Calculated properties

1. ZrSi2 on InAs(110): r²SCAN specific interface energy γi 0.11 J m⁻²
2. HgZnSe (12.5% Hg)/Ge heterojunction (substrate: Ge(110)): HSE06 + spin-orbit coupling (remark: this method failed a lab check: barrier for electrons) conduction-band offset (Ge minus Hg₀.₁₂₅Zn₀.₈₇₅Se) 0.113 eV
3. monoclinic Bi₂Se₃O₁₀(100) with a cubic PbS(111) overlayer: r²SCAN+rVV10 with HSE06 band edges valence-band offset (PbS minus Bi₂Se₃O₁₀) 4.30 eV
4. I4/mcm Mo5Si3(110) on C2/c LaNbO4(110): r²SCAN+rVV10 with HSE06 band edges (remark: this method failed a lab check: a barrier's change between two metals on one substrate) ΦBn 1.28 eV, ΦBp 3.98 eV
5. NiAl(110) on Al2O3(100) (β-gallia structure): r²SCAN+rVV10 with HSE06 band edges ΦBn 2.49 eV
6. Si(111) contacted by TiSi₂, with Y segregation: r²SCAN with HSE06 band edges (remark: this method failed its lab check) ΦBn 0.34 eV, ΦBp 0.78 eV
7. AlP(110) contacted by Bi: r²SCAN specific interface energy γi 0.93 J m⁻²
8. largely disordered Sr3Mo on amorphous Al2O3 with 4.5 O/nm² between them: r²SCAN (remark: a learned potential made the glass) metal work function after separation from the dielectric 2.729 eV
9. rock-salt ThSe(100) on top of trigonal Hf₂N₂S(0001): r²SCAN+rVV10 (remark: this method failed a lab check: work of separation) work of separation (WoS) 1.40 J m⁻²
10. Ga(010)/YF₃(010): r²SCAN+rVV10 with HSE06 band edges ΦBn 4.04 eV
11. 1L-PtS₂ in contact with Co(0001): r²SCAN+rVV10 with HSE06 band edges (remark: this method failed a lab check: a barrier's change between two contacts, against spectra) ΦBn 1.201 eV, ΦBp 1.449 eV
12. Fm-3m HfO2(111) on P-3m1 CaMg2Sb2(0001): r²SCAN+rVV10 work of separation (WoS) 0.69 J m⁻², shortest distance across the interface 1.98 Å, interface dipole potential 0.24 eV